The etch step (*O)3Si(OH) + HCl(g) → (*O)2SiCl(OH) + *OH (HCl breaking the Si-O back bond) on amorphous SiO2 surface with 1.4 free OH/nm² (Si site with initial Si-O bond lengths of 1.62, 1.64, 1.64 and 1.66 Å, cleavage of the 1.66 Å bond, 1.45 nm² surface cell) was studied in transition-state theory on r2SCAN+rVV10 (remark: this method missed its lab check on barriers; one patch of a glass that a learned potential made; one site of one small amorphous model; other bonds change too; the surface is metastable, as it has a lower form), where its log10 reaction rate (s⁻¹ per free site, from gas, 1 Torr, 25 °C) equals -11.2, its log10 reaction rate (s⁻¹ per free site, from gas, 1 Torr, 250 °C) equals -5.5, its log10 reaction rate (s⁻¹ per free site, from gas, 1 Torr, 600 °C) equals -2.5, its log₁₀ of the surface reaction rate constant k (s⁻¹) from the adsorbed state at 25 °C equals -8.8, its log₁₀ of the surface reaction rate constant k (s⁻¹) from the adsorbed state at 250 °C equals 0.1 and its log₁₀ of the surface reaction rate constant k (s⁻¹) from the adsorbed state at 600 °C equals 4.9.
Within DFT (r2SCAN), an O atom (bonded to 2 In, 1 Ga and 1 Zn; 3.46 Å from the defect) at an O vacancy (charge 0; the missing O was bonded to 1 Ga and 3 Zn; nearest metals Ga at 1.6 Å, Zn at 1.8 Å, Zn at 1.8 Å, Zn at 3.1 Å and Ga at 3.4 Å) in InGaZnO4 quenched into the amorphous state at 3 K ps⁻¹ (remark: not checked against measurements; a learned potential made the glass; with the core hole its sign may differ) is found to have an initial-state chemical shift of the O 1s binding energy from its mean in the defect-free film of -0.15 eV and an initial-state chemical shift of the O 1s XPS binding energy from the same atom's defect-free value of 0.09 eV.
the deprotonation of [Ga(C2H7O7P2)(H2O)4]²⁺ in water to give [Ga(C2H6O7P2)(H2O)4]⁺ and H⁺ (ligand, in any protonation state: 1-hydroxyethane-1,1-diphosphonate) was studied in PBE0-D3(BJ)/SMD//B3LYP-D4 with no outer waters and a literature proton hydration energy (remark: the same calculation in ωB97M-V/SMD missed its lab check; the method's mean absolute error on like measurements is 4.1 log units), where its acid dissociation exponent at 25 °C equals -5.4.
Within transition-state theory on PBEsol, a single Ir adatom on H-terminated Si(111) (one H per surface Si atom) (remark: the same calculation in r2SCAN+rVV10 missed its lab check on barriers; the search for paths was incomplete; a saddle lies slightly off the traced path; it lies within the top layers, so is no ordinary adatom; the prefactor is assumed, and may be tenfold off) is found to have a hopping rate per path in the easiest direction at 25 °C of 0.050 s⁻¹, a hopping rate per path in the easiest direction at 100 °C of 42 s⁻¹, a hopping rate per path in the easiest direction at 250 °C of 100000 s⁻¹ and a hopping rate per path in the easiest direction at 400 °C of 8e+06 s⁻¹.
Within r2SCAN+rVV10, aniline adsorbed on amorphous HfO2 surface with an OH density of 6.7 nm⁻² (1.19 nm² surface unit cell) (remark: not checked against measurements; one patch of a glass that a learned potential made) is found to have a non-dissociative adsorption energy (negative if bound) of -1.40 eV.
the reaction Ru(acac)3* → Ru(CH3C(O)CHC(CH2)O)(acac)2* + H* on Ru(0001) precovered with 5.0 H per nm² (1.59 nm² cell, acac: acetylacetonate) was studied in harmonic transition-state theory on r2SCAN+rVV10//rev-vdW-DF2 (remark: the same calculation in rev-vdW-DF2 missed its lab check on clean surfaces' barriers; the search may have missed a lower arrangement of the layer; any barrier to entering the layer is left out; may be too fast, as any rise to the separated fragments isn't counted), where its log10(s_r) at 300 °C, with s_r the reactive sticking coefficient without blocking by the layer equals 0.0.
H2 adsorbed on a full inhibitor layer of trichloro(propyl)silane (bound by Si(nPr)Cl3 + H* → SiC3H7Cl2* + HCl; 2.6 per nm²) on NH2/NH-terminated amorphous Si3N4 (4.3 NH2/nm², 4.3 NH/nm²) (1.16 nm² surface unit cell) was studied in transition-state theory on r2SCAN+rVV10 (remark: this method missed its lab check on layers' densities and losses; one patch of a glass that a learned potential made; the slab has a lower form), where its log10(k_des/s⁻¹) for molecular desorption at 350 °C equals 13.0 and its log10(k_des/s⁻¹) for molecular desorption at 450 °C equals 12.9.
polar orthorhombic (Pca21) ZrO2 with Y on 12.5% of the cation sites and F on 6.25% of the anion sites (cell and ions relaxed to zero stress, single Zr28Y4O60F4 SQS cell) was studied in r2SCAN+rVV10 (remark: not checked against measurements), where its average high-frequency dielectric constant ε_∞ equals 4.79.
F bound to the Ir vacancy in tetragonal IrO2 (space group #136) (F next to 2 Ir and 1 O, host O displaced off the lattice sites, including the vacancy's formation, F taken from HF with release of H2, removed Ir referred to the pure element) was studied in DFT (r2SCAN) (remark: not checked against measurements), where its solution energy without ZPE correction equals 7.22 eV and its zero-point-corrected energy of solution ΔE_sol equals 7.17 eV.
the appearance of Rh⁺ from gas-phase RhI under electron impact (co-products: I + 2 e⁻) was studied in ωB97M-V//ωB97X-D3(BJ) (remark: not checked against measurements; includes a large, rough spin-orbit shift; an atom's spin-orbit lowering may be too small), where its thermodynamic threshold (T = 0 K) equals 9.85 eV.
SiMe2Cl2 adsorbed on bare RuAl(110) (coverage 1.00 per nm², reacted: split into SiC2H6 (on Ru) and 2 × Cl (on Al and Ru), 2 Si-Cl bonds opened) was studied in rev-vdW-DF2 (remark: the same calculation in r2SCAN+rVV10 missed its lab check; other products may be lower), where its reactive adsorption energy from the gas (negative if exothermic) equals -2.48 eV.
H-covered Mo(110) at a coverage of 4.8 H atoms/nm², starting from the clean surface (surface unit cell of 0.84 nm²) was studied in RPBE//r2SCAN+rVV10 (remark: r2SCAN+rVV10 missed its lab check on level shifts), where its electron work function equals 4.41 eV and its ΔΦ relative to the unmodified surface equals 0.02 eV.